Computed values

| Formula | Case | Functional | Remark | Result |
|---|---|---|---|---|
| (0001) LaF3 surface | ligand transfer F* + NbCl5 → Cl* + NbFCl4, which hands Cl to a top La atom (originally bonded to 9 F), in-plane supercell area: 1.33 nm2 | HSE06-D3(BJ)//r2SCAN+rVV10 | not checked against measurements | adsorption energy before reaction (negative if bound) -1.90 eV; reaction energy (from the separated reactants to the separated products) -0.44 eV; reaction energy (from the separated reactants to the adsorbed products, before desorption) -1.18 eV; desorption energy of the gaseous product 0.74 eV |
| amorphous Si3N4 with 4.3 F and 4.3 NH per nm² | etch step (*N)SiF3 + Cl(g) → *N• + SiClF3(g) (Cl• breaking the last Si-N back bond, from the Si side; once the site has reacted with 2 HF), 1.16 nm² cell, Si site starting with 1.57, 1.58 and 1.58 Å bonds to F and one 1.67 Å bond to N | r2SCAN+rVV10 | not checked against measurements; one patch of a glass that a learned potential made; one site of one small amorphous model; the surface is metastable, as it has a lower form; without the halogen atom's spin-orbit coupling | adsorption energy before reaction (negative if bound) -1.23 eV |
| (01-12) InF3 surface | ligand transfer F* + AlCl(CH3)2 → CH3* + AlFCl(CH3), which hands CH3 to a top In atom (originally bonded to 6 F; already with 2 CH3 in place of as many F), in-plane supercell area: 1.17 nm2 | RPBE//r2SCAN+rVV10 | not checked against measurements | adsorption energy before reaction (negative if bound) -1.40 eV |
| adsorbate-free rutile SnO2(110) | etch step PF3(g) → F (on 1 Sn) + PF2 (on 1 O and 1 Sn) (PF3 breaking its P-F bond), lateral cell size: 1.29 nm² | RPBE//r2SCAN+rVV10 | not checked against measurements; sensitive to the slab's thickness | adsorption energy before reaction (negative if bound) 0.04 eV; reaction energy (from the separated reactants to the product) -0.78 eV |
| (110) surface of germanium with one H atop every top-layer Ge atom | etch step (*Ge)(*GeH)2GeBr + Br2(g) → (*GeH)2GeBr2 + *GeBr (Br2 breaking the Ge-Ge back bond), in-plane supercell area: 1.36 nm2 | r2SCAN+rVV10 | not checked against measurements | adsorption energy before reaction (negative if bound) -0.39 eV; reaction energy (from the separated reactants to the product) -1.38 eV |
| OH-terminated amorphous HfO2 (6.7 OH nm⁻²) | reaction O-H* + HfCp(NMe2)3 → O-Hf(C5H5)(NMe2)2* + HNMe2 (first ligand exchange), computational cell spanning 1.19 nm^2 | rev-vdW-DF2//r2SCAN+rVV10 | not checked against measurements; includes a rearrangement of the surface; one patch of a glass that a learned potential made | adsorption energy before reaction (negative if bound) -1.38 eV |
| uncovered TiN(100) surface | reaction W(NtBu)2(NMe2)2 → W(NtBu)2(NMe2)* + NMe2* (dissociative adsorption), 1.16 nm² simulation cell | RPBE//r2SCAN+rVV10 | not checked against measurements | adsorption energy before reaction (negative if bound) 1.02 eV; reaction energy (from the separated reactants to the product) 1.59 eV; reaction energy (from the separated reactants to the product, at the best site found) 0.66 eV |
| Si0.5Ge0.5(100)-(2×1) with its dimer atoms each bearing one Cl | etch step (*Ge)(*GeCl)(*Si)SiCl + H(g) → Si-H-Ge, with the radical bridging the two atoms whose bond has parted (H• breaking the Si-Ge back bond, from the Si side), in-plane supercell area: 1.22 nm2 | HSE06-D3(BJ)//r2SCAN+rVV10 | not checked against measurements; one random arrangement of the alloy | adsorption energy before reaction (negative if bound) -0.02 eV |
| (110) CuCl surface | ligand transfer Cl* + Htfac → tfac* + HCl (tfac = trifluoroacetylacetonate), which hands tfac to a top Cu atom (originally bonded to 3 Cl), in-plane supercell area: 1.60 nm2 | r2SCAN+rVV10 | not checked against measurements; the whole slab distorted, so it may not be the real surface | adsorption energy before reaction (negative if bound) -0.84 eV; reaction energy (from the separated reactants to the separated products) 0.65 eV; reaction energy (from the separated reactants to the adsorbed products, before desorption) 1.25 eV; reaction energy (from the separated reactants to the separated products, in the surface's lowest form found) 0.53 eV |
| otherwise clean AlN(11-20) surface | reaction NH3(g) + C2H5* → NH2* + C2H6(g) (exchange with a surface group; the molecule's H atom bonds to the surface group's C atom, and the rest of the molecule stays on the surface) at a surface Al atom, H adsorbed on a neighboring N atom, simulation cell of 1.07 nm² | r2SCAN+rVV10 | not checked against measurements | adsorption energy before reaction (negative if bound) -1.78 eV; reaction energy (from the separated reactants to the separated products) -1.01 eV |
| fluorinated β-Ga2O3(010), with 11.6 F per nm² | ligand transfer F* + SiH2Cl2 → Cl* + SiH2FCl, which hands Cl to a top Ga atom (originally bonded to 3 F and 2 O), 1.37 nm² cell | HSE06-D3(BJ)//r2SCAN+rVV10 | not checked against measurements; the surface is metastable, as it has a lower form | adsorption energy before reaction (negative if bound) -0.80 eV; reaction energy (from the separated reactants to the adsorbed products, before desorption) -0.94 eV |
| α-cristobalite SiO2(101) with 4.9 single silanols per nm² | reaction O-VOCl2* + H2O → O-VCl2(OH)2* (addition across a double bond; following O-H* + VOCl3 → O-VOCl2* + HCl; the grafted V is bonded to one O of the surface), 1.63 nm² cell | rev-vdW-DF2//r2SCAN+rVV10 | not checked against measurements | adsorption energy before reaction (negative if bound) -0.70 eV; reaction energy (from the separated reactants to the product) 0.37 eV; reaction energy (from the separated reactants to the product, at the best site found) 0.17 eV |
| clean InAs(111)B-2×2 | reaction PH2C(CH3)3(g) → PHC(CH3)3* + H* (dissociative adsorption) at two atoms of one trimer (bare As and bare As), 1.92 nm² cell | rev-vdW-DF2//r2SCAN+rVV10 | not checked against measurements | adsorption energy before reaction (negative if bound) -0.38 eV; reaction energy (from the separated reactants to the product) -0.22 eV |
| amorphous Si2N2O with NH2, OH and NH surface densities of 1.7, 3.4 and 3.4 nm⁻², respectively | etch step (*NH)2(*O)Si(OH) + H2O(g) → (*NH)(*O)Si(OH)2 + *NH2 (H2O breaking the Si-N back bond, with a neighbouring group of the surface as the proton's relay), cleavage of the 1.73 Å bond of the Si initially coordinated by O at 1.62 and 1.66 Å and N at 1.70 and 1.73 Å, cell area 1.18 nm² | HSE06-D3(BJ)//r2SCAN+rVV10 | not checked against measurements; one patch of a glass that a learned potential made; one site of one small amorphous model; the surface is metastable, as it has a lower form | adsorption energy before reaction (negative if bound) -0.71 eV; reaction energy (from the separated reactants to the product, at the best site found) -0.89 eV |
| Al2O3(1-102) (α phase, clean surface) | etch step *Al + *OH + HF(g) → *Al-F + H2O(g) (HF turning OH into H2O; once the site has reacted with 1 HF), lateral cell size: 1.22 nm² | rev-vdW-DF2//r2SCAN+rVV10 | not checked against measurements | adsorption energy before reaction (negative if bound) -1.33 eV; reaction energy (from the separated reactants to the separated products) 1.64 eV; reaction energy (from the separated reactants to the adsorbed products, before desorption) -0.58 eV |
| GaN(10-10), with one NH2 on each top Ga and one H on each top N | reaction N-GaCl2* + NH3 → N-GaCl(NH2)* + HCl (co-reactant's ligand exchange; following N-H* + GaCl3 → N-GaCl2* + HCl; the grafted Ga is bonded to one N and one NH2 of the surface), 0.99 nm² cell | RPBE//r2SCAN+rVV10 | not checked against measurements | adsorption energy before reaction (negative if bound) -0.06 eV; reaction energy (from the separated reactants to the separated products) 1.02 eV; reaction energy (from the separated reactants to the separated products, at the best site found) 0.97 eV; reaction energy (from the separated reactants to the adsorbed products, before desorption) 0.18 eV; desorption energy of the gaseous product 0.84 eV |
| (100) LiF surface | ligand transfer F* + SiCl3(CH3) → Cl* + SiFCl2(CH3), which hands Cl to a top Li atom (originally bonded to 5 F), in-plane supercell area: 1.18 nm2 | RPBE//r2SCAN+rVV10 | not checked against measurements | adsorption energy before reaction (negative if bound) 0.28 eV; reaction energy (from the separated reactants to the adsorbed products, before desorption) 1.09 eV; reaction energy (from the separated reactants to the separated products, in the surface's lowest form found) 0.00 eV |
| Si(111) surface with all other surface sites capped by H | reaction Si3H8(g) → SiH(SiH3)2* + H* (dissociative adsorption) at two neighbouring top atoms (bare Si and bare Si), 1.15 nm² simulation cell | r2SCAN+rVV10 | not checked against measurements | adsorption energy before reaction (negative if bound) -0.39 eV; reaction energy (from the separated reactants to the product) -2.70 eV |
| hydroxylated wurtzite ZnO(0001), with 5.6 bridging OH per nm² | reaction OH* + EtOH → OEt* + H2O (surface group's replacement), 1.08 nm² cell | HSE06-D3(BJ)//r2SCAN+rVV10 | not checked against measurements; a more strongly bound state lies off this path; the polar slab has an unscreened field | adsorption energy before reaction (negative if bound) -1.01 eV |
| 2 × 1 H-covered (001) surface of cubic 3C-SiC | reaction Al(CH3)3(g) + H* → Al(CH3)2* + CH4(g) (exchange with a surface group; the two bonds swap partners) at a surface Si atom, 1.52 nm² simulation cell | ωB97M-V//r2SCAN+rVV10 | not checked against measurements | adsorption energy before reaction (negative if bound) -0.56 eV; reaction energy (from the separated reactants to the separated products) -0.49 eV; reaction energy (from the separated reactants to the adsorbed products, before desorption) -0.68 eV; desorption energy of the gaseous product 0.19 eV |
| bare anatase TiO2(001) | etch step *TiCl2 + HCl(g) → *TiCl2-Cl + H (on 1 O) (HCl splitting its H-Cl bond; once the site has reacted with 2 HCl), in-plane supercell area: 1.28 nm2 | rev-vdW-DF2//r2SCAN+rVV10 | not checked against measurements; the reference surface relaxed to a lower form; the surface is metastable, as it has a lower form | adsorption energy before reaction (negative if bound) -0.23 eV; reaction energy (from the separated reactants to the product) -0.63 eV |
| bare (100) facet of TiC | etch step SF6(g) → 2 F (each on 1 Ti) + SF4 (on 1 Ti), where the SF4 is held only through its F, with no bond from its S to the surface (SF6 breaking its S-F bond), in-plane supercell area: 1.21 nm2 | r2SCAN+rVV10 | not checked against measurements | adsorption energy before reaction (negative if bound) -0.30 eV; reaction energy (from the separated reactants to the product) -2.80 eV |
| (01-12) surface of GaF3 with one extra GaF3 unit | ligand transfer F* + Si(CH3)4 → CH3* + SiF(CH3)3, which hands CH3 to the added Ga atom (originally bonded to 6 F), in-plane supercell area: 2.01 nm2 | ωB97M-V//r2SCAN+rVV10 | not checked against measurements | adsorption energy before reaction (negative if bound) -0.96 eV; reaction energy (from the separated reactants to the separated products, in the surface's lowest form found) -1.20 eV |
| diamond(100)-(2×1), with one F on each dimer atom | etch step (*C)2(*CF)CF + F(g) → (*C)2CF2 + *CF• (F• breaking the C-C dimer bond), 1.01 nm² cell | rev-vdW-DF2//r2SCAN+rVV10 | not checked against measurements | adsorption energy before reaction (negative if bound) -0.16 eV; reaction energy (from the separated reactants to the product) 1.17 eV |